Simulation summary

Q: What does r2SCAN meta-GGA give for Ga in place of Si at the interface of C54-TiSi2(111) on Si(001) (1.12×10¹⁴ per cm²) (remark: an idealized interface; this method failed its lab check)?
A: The n-type SBH is 0.35 eV and the hole barrier height is 0.43 eV.

Q: What does r2SCAN+rVV10 with HSE06 band edges give for the NiTe$_{2}$/1L-MoS$_{2}$ junction (remark: this method failed a lab check: a barrier's change between two contacts, against spectra)?
A: The n-type SBH is 0.541 eV and the p-type SBH is 1.537 eV.

Q: What does r2SCAN+rVV10 with HSE06 band edges give for a Ru(0001)/YF$_{3}$(001) stack?
A: The n-type SBH is 4.21 eV.

Task: estimate the r2SCAN with hybrid band edges result for a film of Si$_{0.8}$Zn$_{0.2}$O$_{1.8}$ on 1L-WSe$_{2}$ (remark: a learned potential made the glass; this method failed its lab check).
Answer: conduction band offset (CBO, Si$_{0.8}$Zn$_{0.2}$O$_{1.8}$ relative to WSe$_{2}$) 1.628 eV and valence band offset (VBO, hole barrier) 4.891 eV